Computed values

## monoclinic ZrO2 (P21/c), Ge on Zr's site next to Ge on Zr's site, charge -1, spin 1/2, about C1 symmetry, nucleus: O with 1 Ge at 1.83 Å and 2 Zr at 2.11 to 2.18 Å, 1.83 Å from the atom with the most spin
DFT-HSE06 results
remark: this charge is never the stable one
isotropic hyperfine interaction with the oxygen-17 nucleus: -51.5 MHz
¹⁷O anisotropic HFCC A_aniso (A∥ = A_iso + 2A_aniso): -11.3 MHz
nuclear quadrupole coupling constant of ¹⁷O: -4.83 MHz
electric field gradient asymmetry parameter: 0.32
atomic spin population (Voronoi partitioning): 0.068 electrons
PAW-sphere s spin population of the atom: 0.006 electrons

## ferroelectric orthorhombic HfO2, complex of a Si-on-Hf substitution and a Ti-on-Hf substitution (SiHf–TiHf), charge +1, spin 1/2, about C1 symmetry, nucleus: O with 1 Si at 1.86 Å and 2 Hf at 2.08 to 2.21 Å, 2.27 Å from the atom with the most spin
DD-PBE0 on HSE06 geometries results
remark: a lower, rearranged state exists; the electron may be partly the host's own
isotropic hyperfine interaction with the oxygen-17 nucleus: -40.2 MHz
¹⁷O anisotropic HFCC A_aniso (A∥ = A_iso + 2A_aniso): -37.5 MHz
nuclear quadrupole coupling constant of ¹⁷O: -2.86 MHz
atomic spin population (Voronoi partitioning): 0.222 electrons

## low quartz (SiO2), complex of an Al-on-Si substitution and a Zr-on-Si substitution (AlSi–ZrSi), charge 0, spin 1/2, about C1 symmetry, nucleus: O with 2 Si at 1.61 to 1.62 Å, 4.75 Å from the atom with the most spin
r²SCAN on HSE06 geometries results
remark: HSE06, which gave the structure, may spread the hole too far; in a test radical the isotropic part was over 25% off the all-electron value
isotropic hyperfine interaction with the oxygen-17 nucleus: -2.28 MHz
¹⁷O anisotropic HFCC A_aniso (A∥ = A_iso + 2A_aniso): -5.93 MHz

## beta-Ga2O3, complex of a Zn-on-Ga substitution and a Zr-on-Ga substitution (ZnGa–ZrGa), charge +1, spin 1/2, on the Ga site with 4 O at a mean 1.84 Å and the Ga site with 6 O at a mean 2.00 Å, about C1 symmetry, nucleus: O with 2 Ga at 1.90 to 2.02 Å and 1 Zn at 1.98 Å, with the most spin
PBEsol on HSE06 geometries results
isotropic hyperfine interaction with the oxygen-17 nucleus: -38.5 MHz
¹⁷O anisotropic HFCC A_aniso (A∥ = A_iso + 2A_aniso): -77.5 MHz
nuclear quadrupole coupling constant of ¹⁷O: -4.56 MHz
atomic spin population (Voronoi partitioning): 0.501 electrons

## θ-Al2O3 (C2/m), vacancy of Al next to interstitial H, charge +1, spin 3/2, on the Al site with 4 O at a mean 1.77 Å, about Cs symmetry, nucleus: O with 3 Al at 1.75 to 1.85 Å, 2.65 Å from the atom with the most spin, mean of 2 alike
PBEsol on HSE06 geometries results
isotropic hyperfine interaction with the oxygen-17 nucleus: -2.26 MHz
¹⁷O anisotropic HFCC A_aniso (A∥ = A_iso + 2A_aniso): -3.14 MHz
nuclear quadrupole coupling constant of ¹⁷O: 3.05 MHz
atomic spin population (Voronoi partitioning): 0.058 electrons

## rutile GeO2 (P4_2/mnm), Fe-on-Ge substitution (FeGe), charge +1, spin 3/2, about D2h symmetry, nucleus: O with 3 Ge at 1.87 to 1.90 Å, 3.44 Å from the atom with the most spin, mean of 4 alike
DD-PBE0 on HSE06 geometries results
isotropic hyperfine interaction with the oxygen-17 nucleus: -1.71 MHz
¹⁷O anisotropic HFCC A_aniso (A∥ = A_iso + 2A_aniso): -0.56 MHz
nuclear quadrupole coupling constant of ¹⁷O: 8.05 MHz
atomic spin population (Voronoi partitioning): 0.008 electrons

## bixbyite In2O3, complex of an Al-on-In substitution and a Ga-on-In substitution (AlIn–GaIn), charge +1, spin 1/2, on the In site with 6 O at a mean 2.18 Å and the In site with 6 O at a mean 2.19 Å, about C1 symmetry, nucleus: O with 1 Al at 1.96 Å and 2 In at 2.22 to 2.35 Å, with the most spin
DD-PBE0 on HSE06 geometries results
isotropic hyperfine interaction with the oxygen-17 nucleus: -47.0 MHz
¹⁷O anisotropic HFCC A_aniso (A∥ = A_iso + 2A_aniso): -121 MHz
nuclear quadrupole coupling constant of ¹⁷O: -12.8 MHz
atomic spin population (Voronoi partitioning): 0.799 electrons

## ZnGaInO4 (P2/m), W-on-In substitution (WIn), Ga and Zn ordered in rows, charge +2, spin 1/2, on the In site with 6 O at a mean 2.19 Å, about Ci symmetry, nucleus: O with 1 W at 2.01 Å, 1 Zn at 2.06 Å and 2 In at 2.22 to 2.24 Å, 2.01 Å from the atom with the most spin, mean of 2 alike
DD-PBE0 on HSE06 geometries results
remark: sensitive to the k-mesh
isotropic hyperfine interaction with the oxygen-17 nucleus: -3.73 MHz
¹⁷O anisotropic HFCC A_aniso (A∥ = A_iso + 2A_aniso): -5.12 MHz
nuclear quadrupole coupling constant of ¹⁷O: -0.96 MHz
atomic spin population (Voronoi partitioning): 0.042 electrons

## wurtzite ZnO (P63mc), Cu on Zn's site next to S on O's site, charge +2, spin 1/2, about C1 symmetry, nucleus: O with 1 S at 1.65 Å and 2 Zn at 2.06 to 2.07 Å, 2.7 Å from the atom with the most spin
DFT-HSE06 results
isotropic hyperfine interaction with the oxygen-17 nucleus: 0.74 MHz
¹⁷O anisotropic HFCC A_aniso (A∥ = A_iso + 2A_aniso): -4.01 MHz
nuclear quadrupole coupling constant of ¹⁷O: -12.1 MHz
electric field gradient asymmetry parameter: 0.23
atomic spin population (Voronoi partitioning): 0.015 electrons
p-projected spin magnetization within the atom's PAW sphere: 0.010 electrons

## HfSiO4 (I41/amd), Ti on Hf's site next to interstitial H, charge 0, spin 1/2, about C1 symmetry, nucleus: O with 1 Si at 1.61 Å, 1 Ti at 2.09 Å and 1 Hf at 2.21 Å, 2.09 Å from the atom with the most spin
DFT-HSE06 results
isotropic hyperfine interaction with the oxygen-17 nucleus: 4.76 MHz
¹⁷O anisotropic HFCC A_aniso (A∥ = A_iso + 2A_aniso): -2.27 MHz
nuclear quadrupole coupling constant of ¹⁷O: 3.04 MHz
electric field gradient asymmetry parameter: 0.88
atomic spin population (Voronoi partitioning): 0.021 electrons
PAW-sphere s spin population of the atom: -0.001 electrons

## ZrSiO4 (I4_1/amd), complex of a N-on-O substitution and the O vacancy (NO–VO), charge 0, spin 1/2, about Cs symmetry, nucleus: O with 1 Si at 1.63 Å and 2 Zr at 2.16 to 2.24 Å, 3.54 Å from the atom with the most spin, mean of 2 alike
DFT-HSE06 results
remark: this charge is never the stable one
isotropic hyperfine interaction with the oxygen-17 nucleus: -5.81 MHz
¹⁷O anisotropic HFCC A_aniso (A∥ = A_iso + 2A_aniso): -2.47 MHz
nuclear quadrupole coupling constant of ¹⁷O: -2.54 MHz
electric field gradient asymmetry parameter: 0.77
atomic spin population (Voronoi partitioning): 0.029 electrons
PAW-sphere s spin population of the atom: 0.001 electrons

## cubic Y2O3 (Ia-3), complex of a Si-on-Y substitution and a Zr-on-Y substitution (SiY–ZrY), charge +1, spin 1/2, on the Y site with 6 O at a mean 2.28 Å and the Y site with 6 O at a mean 2.28 Å, about C1 symmetry, nucleus: O with 1 Zr at 2.14 Å and 3 Y at 2.29 to 2.36 Å, 2.14 Å from the atom with the most spin
DD-PBE0 on HSE06 geometries results
remark: this charge is never the stable one
isotropic hyperfine interaction with the oxygen-17 nucleus: -9.62 MHz
¹⁷O anisotropic HFCC A_aniso (A∥ = A_iso + 2A_aniso): -2.63 MHz
nuclear quadrupole coupling constant of ¹⁷O: -1.17 MHz
atomic spin population (Voronoi partitioning): 0.022 electrons

## rutile TiO2, complex of an Al-on-Ti substitution and a Ga-on-Ti substitution (AlTi–GaTi), charge -1, spin 1/2, about C1 symmetry, nucleus: O with 3 Ti at 1.94 to 1.98 Å, 2.73 Å from the atom with the most spin, mean of 2 alike
PBEsol on HSE06 geometries results
remark: this charge is never the stable one
isotropic hyperfine interaction with the oxygen-17 nucleus: -2.17 MHz
¹⁷O anisotropic HFCC A_aniso (A∥ = A_iso + 2A_aniso): -5.32 MHz
nuclear quadrupole coupling constant of ¹⁷O: 1.18 MHz
atomic spin population (Voronoi partitioning): 0.032 electrons

## HfZrO4 (Pc), Sc on Hf's site, polar orthorhombic phase, Hf and Zr in alternate (001) planes, charge +1, spin 1, about C1 symmetry, nucleus: O with 2 Hf at 2.02 to 2.23 Å and 1 Zr at 2.17 Å, 2.56 Å from the atom with the most spin
DD-PBE0 on HSE06 geometries results
remark: a lower, rearranged state exists
isotropic hyperfine interaction with the oxygen-17 nucleus: -7.36 MHz
¹⁷O anisotropic HFCC A_aniso (A∥ = A_iso + 2A_aniso): -8.62 MHz
nuclear quadrupole coupling constant of ¹⁷O: 1.96 MHz
atomic spin population (Voronoi partitioning): 0.100 electrons

## MgO (Fm-3m), N on O's site next to Ti on Mg's site, charge -1, spin 1, about C2 symmetry, nucleus: O with 5 Mg at 2.03 to 2.14 Å and 1 Ti at 2.19 Å, 2.19 Å from the atom with the most spin, mean of 2 alike
DFT-HSE06 results
isotropic hyperfine interaction with the oxygen-17 nucleus: 0.95 MHz
¹⁷O anisotropic HFCC A_aniso (A∥ = A_iso + 2A_aniso): -1.54 MHz
nuclear quadrupole coupling constant of ¹⁷O: -0.24 MHz
electric field gradient asymmetry parameter: 0.25
atomic spin population (Voronoi partitioning): 0.040 electrons
p-projected spin magnetization within the atom's PAW sphere: 0.008 electrons